Computed values

derived from HSE06, and from the study of a defect (r2SCAN+rVV10, against HSE06's band edges) predicts that C incorporated on the As sublattice (C_As) in AlBa₃As₃ (Cmce, orthorhombic) has a formation energy of ionized C at the VBM of 2.68 eV. derived from HSE06, and from the study of a defect (r2SCAN+rVV10, against HSE06's band edges, with one trapped carrier's self-interaction removed) gives C incorporated on the As sublattice (C_As) in NdAsO₄ (I4₁/amd, tetragonal) a formation energy of ionized C at the VBM of 5.46 eV.